Computed values

Calculations on the (0001) facet of rhombohedral V4Mo (R-3m) (4.3 Å film) with r²SCAN yield a work function of 3.57 eV.

Calculations on the (11-20) surface of Sr2PtAl (R3m) (6.5 Å film) with r²SCAN yield a work function of 2.82 eV.

With LDA, we obtain for a sheet of Zr2SeTe3 (Pm) (2 layers) (remark: doubtful) a work function of 5.17 eV.

Calculations on a (010) surface slab of TiRu3Al2 (about 13 Å thick ({110} on the underlying cubic axes), with Ge for the outermost Al) with LDA yield a work function of 4.96 eV.

With WC, we obtain for the (10-10) facet of hexagonal Sr3InO (P6_3/mmc) (12.6 Å film) a work function of 2.14 eV.

Calculations on the (110) facet of tetragonal Ta2MoPd (P4/mmm) (4.6 Å film) with HSE yield a work function of 4.28 eV.

With rev-vdW-DF2, we obtain for a (110) surface slab of TiV2Mo (about 9 Å thick) a work function of 4.72 eV.

Calculations on the (110) facet of tetragonal ZrAlMoN3 (I4mm) (4.3 Å film) with GGA-PBEsol yield a work function of 3.17 eV.

Calculations on the (001) facet of tetragonal Sr2AlO4 (I4/mmm) (12.4 Å film) with SG4 yield a work function of 3.92 eV.

Calculations on the (100) facet of monoclinic InGaSSe (P2/m) (14.2 Å film) with GGA-PBEsol yield a work function of 5.22 eV.

Calculations on the (100) facet of monoclinic CuAl11 (C2/m) (7.2 Å film) with GGA-PBEsol yield a work function of 3.94 eV.

Calculations on the (010) surface of Nb2WTiO8 (Cmmm) (10.3 Å film) with r²SCAN+rVV10 yield a work function of 4.07 eV.